Simulation summary

When solid Ti(C9H19O4Si2)2(OSiMe3)2 (C9H19O4Si2 has SMILES C[Si](C)(C)OC(=O)C=C([O-])O[Si](C)(C)C) (molecular crystal, space group C2/c, 2 formula units per primitive cell, hypothetical packing copied from the Zr analogue) is calculated with rev-vdW-DF2 (remark: this method missed its lab check on differences between like compounds; melting and decomposition are ignored; this method overstates metal-organics' vapor pressures, on average over tenfold; this functional's sublimation energies depend on the pseudopotentials), the decadic logarithm of the saturation pressure p_sat in Pa at 25 °C is -3.1, the decadic logarithm of the saturation pressure p_sat in Pa at 75 °C is 0.2, the decadic logarithm of the saturation pressure p_sat in Pa at 125 °C is 2.6, the decadic logarithm of the saturation pressure p_sat in Pa at 175 °C is 4.5 and the sublimation temperature at 1 Torr vapor pressure is 387 K. When HCHO(ads) → CH2(ads) + O(ads) on Ir(111) with 1.9 nm⁻² of preadsorbed hexafluoroacetylacetonate (1.61 nm² cell, hfac: hexafluoroacetylacetonate) is calculated with harmonic transition-state theory on r2SCAN+rVV10//rev-vdW-DF2 (remark: the same calculation in rev-vdW-DF2 missed its lab check on clean surfaces' barriers; any barrier to entering the layer is left out), the decadic logarithm of the reactive sticking coefficient at 300 °C in the absence of blocking by the layer is -3.4. We ran r2SCAN-D4/SMD//B3LYP-D4 with 12 explicit outer waters on the aqueous-phase ligand exchange between [Hf(OH)4(H2O)2] and C6H5NO2 yielding [Hf(C6H4NO2)(OH)3(H2O)2] + H2O (ligand, in any protonation state: picolinate) (remark: not checked against measurements, and ωB97M-V/SMD's mean absolute error on binding constants is 2.5 log units) and found that its log K_eq at 25 °C is 4.1. When the reaction Si-O + HCl → Si-Cl + H-O of one molecule with one Si-O bond in amorphous Zn2SiO4 (at one 1.63 Å bond picked as typical, with the attacked Si bonded to 4 O, and the leaving O to 1 Si and 2 Zn at angles of 122° and 129° to the bond) is calculated with PBE0-D3(BJ) on r2SCAN+rVV10 geometries (remark: a learned potential made the glass), the calculated Γ-point band gap of the cell before the molecule is introduced is 4.85 eV. When a surface Mo atom (bonded to H and 10 Mo, and to Si of the adsorbate; level with the adsorbate-free surface's top heavy atom) beside intact adsorbed SiH2 on clean Mo(110) surface (adsorption density 0.89 nm⁻²) is calculated with RPBE ΔSCF on r2SCAN+rVV10 geometries (remark: its lab check passed, but had no case like this; at best metastable, as a reacted form is lower), the Mo 3d5/2 core-level binding energy (CLBE, Fermi-level reference, aligned to one measured peak) is 227.62 eV and the Mo 3d5/2 core-level shift with respect to the substrate line is -0.28 eV. When B on Al's site next to Sc on Al's site in wurtzite AlN [P63mc] (charge +1, Cs symmetry, atom: the defect's B, with 3 N as neighbours) is calculated with r2SCAN meta-GGA, the on-site force constant along the stiffest axis (all other atoms fixed) is 31.5 eV/Å², the on-site force constant along the intermediate principal axis (all other atoms fixed) is 26.8 eV/Å² and the lowest eigenvalue of the single-atom Hessian (all other atoms frozen) is 17.0 eV/Å². When the etch step HCl(g) → Cl (on 2 Ga) + H (on 1 O) (HCl splitting its H-Cl bond, starting over Ga and O) on bare (010) surface of β-Ga2O3 (lateral cell size: 1.37 nm²) is calculated with r2SCAN+rVV10 (remark: the surface is metastable, as it has a lower form), the zero-point term in the energy of reaction, referenced to the separated reactants is 0.16 eV. We ran r2SCAN meta-GGA on an In atom (neighbours O at 2.08, 2.11, 2.12, 2.16 and 2.16 Å; nearest metal Ga at 3.10 Å; 5.75 Å from the defect) at an O vacancy holding one H (charge 0; as H on metal; the missing O was bonded to 1 In, 1 Ga and 1 Zn; nearest metals In at 1.9 Å, Ga at 1.9 Å, Zn at 2.3 Å, Ga at 3.5 Å and Ga at 3.7 Å) in amorphous In-Ga-Zn-O (In:Ga:Zn = 1:4:1) (remark: not checked against measurements; a learned potential made the glass; it may ionize in a larger cell; this method's Ga and In couplings were 30 to 70% too small in two measured radicals; the isotropic part lacks core polarization; this form is never the stable one in HSE06) and found that its a_iso(¹¹⁵In) is 339 MHz, its principal value of A(¹¹⁵In) with the smallest magnitude is 336 MHz, its intermediate-magnitude principal value of the ¹¹⁵In hyperfine tensor is 336 MHz and its largest-magnitude eigenvalue of the In-115 hyperfine matrix is 345 MHz.